B2GP-PLYP-D3(BJ)//ωB97X-D3(BJ) predicts that the gas-phase dissociative ionization e⁻ + WO2(OMe) → WO(OMe) + O⁺ + 2 e⁻ (remark: not checked against measurements) has a thermochemical threshold energy at 0 K of 21.07 eV.
ωB97M-V//ωB97X-D3(BJ) gives the gas-phase electron-impact dissociative ionization e + ReOCl2 → ReOCl⁺ + Cl + 2e (remark: not checked against measurements) a thermochemical threshold energy at 0 K of 13.40 eV.
PBE0-D3(BJ)//ωB97X-D3(BJ) gives the gas-phase dissociative electron attachment e⁻ + GeHMe2 → GeHMe + CH3⁻ (remark: not checked against measurements) a thermochemical threshold energy at 0 K of 2.26 eV.
r2SCAN-D4//ωB97X-D3(BJ) gives electron-attachment-induced CO loss from gas-phase W(C2H4)(CO)5 giving W(C2H4)(CO)4⁻ (remark: not checked against measurements) a thermochemical threshold energy at 0 K of -0.14 eV.
PBE0-D3(BJ)//ωB97X-D3(BJ) predicts that the reaction ZnH(CF3)(g) + e⁻ → ZnH(g) + CF3⁺(g) + 2e⁻ (remark: not checked against measurements) has a thermochemical threshold energy at 0 K of 12.04 eV.
r2SCAN-D4//ωB97X-D3(BJ) predicts that the gas-phase electron-impact dissociative ionization e + LaF2 → LaF⁺ + F + 2e (remark: not checked against measurements) has a thermochemical threshold energy at 0 K of 12.19 eV.
B2GP-PLYP-D3(BJ)//ωB97X-D3(BJ) predicts that the gas-phase electron-impact dissociative ionization e + MoO2Br → MoOBr⁺ + O + 2e (remark: not checked against measurements) has a thermochemical threshold energy at 0 K of 14.58 eV.
r2SCAN-D4//ωB97X-D3(BJ) gives the reaction Bi(SH)3(g) + e⁻ → Bi(SH)2(g) + SH⁺(g) + 2e⁻ (remark: not checked against measurements) a thermochemical threshold energy at 0 K of 12.65 eV.
r2SCAN-D4//ωB97X-D3(BJ) gives the electron-attachment-induced fragmentation of vapor-phase GaFBr into GaBr⁻ and neutral F (remark: not checked against measurements) a thermochemical threshold energy at 0 K of 2.90 eV.
PBE0-D3(BJ)//ωB97X-D3(BJ) gives dissociative electron attachment to gas-phase ZrClBr yielding Br⁻ and ZrCl (remark: not checked against measurements; a ground state's spin is unsure) a thermochemical threshold energy at 0 K of 1.36 eV.
B2GP-PLYP-D3(BJ)//ωB97X-D3(BJ) predicts that the gas-phase dissociative electron attachment e⁻ + SiMe3(OMe) → SiMe3 + OCH3⁻ (remark: not checked against measurements) has a thermochemical threshold energy at 0 K of 3.53 eV.
ωB97M-V//ωB97X-D3(BJ) predicts that the gas-phase ion-pair formation e⁻ + Ti(NH2)2(NMe2) → Ti(NH2)(NMe2)⁺ + NH2⁻ + e⁻ (remark: not checked against measurements) has a thermochemical threshold energy at 0 K of 9.42 eV.
CCSD(T)//ωB97X-D3(BJ) gives electron-attachment-induced CO loss from gas-phase Ni(CO)2(OH2) giving Ni(CO)(OH2)⁻ (remark: not checked against measurements; some of this molecule's thresholds have a large triples correction; spin-contaminated) a thermochemical threshold energy at 0 K of 1.13 eV.
B2GP-PLYP-D3(BJ)//ωB97X-D3(BJ) predicts that the gas-phase dissociative ionization e⁻ + Rh(MeCp)(C2H4) → Rh(MeCp) + C2H4⁺ + 2 e⁻ (remark: not checked against measurements) has a thermochemical threshold energy at 0 K of 12.55 eV.
CCSD(T)//ωB97X-D3(BJ) gives the gas-phase dissociative ionization e⁻ + SeMe(CF3) → Se(CF3) + CH3⁺ + 2 e⁻ (remark: not checked against measurements) a thermochemical threshold energy at 0 K of 12.61 eV.
r2SCAN-D4//ωB97X-D3(BJ) gives the gas-phase dissociative electron attachment e⁻ + Ga(NMe2)3 → Ga(NMe2)2 + NMe2⁻ (remark: not checked against measurements) a thermochemical threshold energy at 0 K of 2.44 eV.
B2GP-PLYP-D3(BJ)//ωB97X-D3(BJ) predicts that the gas-phase ion-pair formation e⁻ + TiCl3(OEt) → TiCl2(OEt)⁺ + Cl⁻ + e⁻ (remark: not checked against measurements) has a thermochemical threshold energy at 0 K of 8.48 eV.
PBE0-D3(BJ)//ωB97X-D3(BJ) predicts that the gas-phase dissociative electron attachment e⁻ + AlBr3(PMe3) → AlBr2(PMe3)⁻ + Br (remark: not checked against measurements) has a thermochemical threshold energy at 0 K of 3.01 eV.
ωB97M-V//ωB97X-D3(BJ) gives the gas-phase dissociative electron attachment e⁻ + Zr(iPr)Cl3 → Zr(iPr)Cl2 + Cl⁻ (remark: not checked against measurements) a thermochemical threshold energy at 0 K of 1.45 eV.
r2SCAN-D4//ωB97X-D3(BJ) predicts that the gas-phase dissociative electron attachment e⁻ + ZnEt(NEt2) → Zn(NEt2) + C2H5⁻ (remark: not checked against measurements) has a thermochemical threshold energy at 0 K of 3.22 eV.
r2SCAN-D4//ωB97X-D3(BJ) predicts that the ionizing electron collision that splits a free AgCl molecule to give Cl + Ag⁺ + 2e (remark: not checked against measurements) has a thermochemical threshold energy at 0 K of 10.98 eV.
B2GP-PLYP-D3(BJ)//ωB97X-D3(BJ) gives the electron-attachment-induced fragmentation of vapor-phase CHF2Br into CF2Br⁻ and neutral H (remark: not checked against measurements) a thermochemical threshold energy at 0 K of 1.99 eV.
PBE0-D3(BJ)//ωB97X-D3(BJ) predicts that the gas-phase dissociative ionization e⁻ + Nb(NtBu)H3 → NbH3⁺ + NtBu + 2 e⁻ (remark: not checked against measurements) has a thermochemical threshold energy at 0 K of 13.84 eV.
r2SCAN-D4//ωB97X-D3(BJ) predicts that the gas-phase dissociative electron attachment e⁻ + Mo(NtBu)2(NH2)2 → Mo(NtBu)2(NH2)⁻ + NH2 (remark: not checked against measurements) has a thermochemical threshold energy at 0 K of 2.59 eV.
B2GP-PLYP-D3(BJ)//ωB97X-D3(BJ) gives the gas-phase dissociative electron attachment e⁻ + GeCl3(OPh) → GeCl2(OPh) + Cl⁻ (remark: not checked against measurements) a thermochemical threshold energy at 0 K of 0.33 eV.
ωB97M-V//ωB97X-D3(BJ) predicts that the gas-phase ion-pair formation e⁻ + FeCpEt(CO) → FeEt(CO)⁺ (rearranged) + Cp⁻ + e⁻ (remark: not checked against measurements; a ground state's spin is unsure; spin-contaminated) has a thermochemical threshold energy at 0 K of 8.32 eV.
CCSD(T)//ωB97X-D3(BJ) gives the gas-phase dissociative electron attachment e⁻ + RuCpMe → RuMe⁻ + Cp (remark: not checked against measurements; some of this molecule's thresholds have a large triples correction) a thermochemical threshold energy at 0 K of 3.41 eV.
B2GP-PLYP-D3(BJ)//ωB97X-D3(BJ) predicts that the gas-phase dissociative electron attachment e⁻ + RhCp(CO)(NMe3) → Rh(CO)(NMe3) + Cp⁻ (remark: not checked against measurements) has a thermochemical threshold energy at 0 K of 1.36 eV.
r2SCAN-D4//ωB97X-D3(BJ) predicts that the gas-phase dissociative ionization e⁻ + PH2(NMe2) → PH2 + NMe2⁺ + 2 e⁻ (remark: not checked against measurements; a ground state's spin is unsure; the ion is taken intact, though it has a lower isomer) has a thermochemical threshold energy at 0 K of 11.08 eV.
PBE0-D3(BJ)//ωB97X-D3(BJ) predicts that the gas-phase electron-impact dissociative ionization e + PFCl2 → PFCl⁺ + Cl + 2e (remark: not checked against measurements) has a thermochemical threshold energy at 0 K of 12.27 eV.
CCSD(T)//ωB97X-D3(BJ) predicts that the gas-phase EI fragmentation pathway CH3I + e⁻ → CH3 + I⁺ + 2e⁻ has a thermochemical threshold energy at 0 K of 12.57 eV.
r2SCAN-D4//ωB97X-D3(BJ) predicts that the gas-phase dissociative ionization e⁻ + Rh(chd) → Rh + chd⁺ + 2 e⁻ (chd: 1,3-cyclohexadiene) (remark: not checked against measurements; a ground state's spin is unsure; an atom's spin-orbit lowering may be too small) has a thermochemical threshold energy at 0 K of 9.91 eV.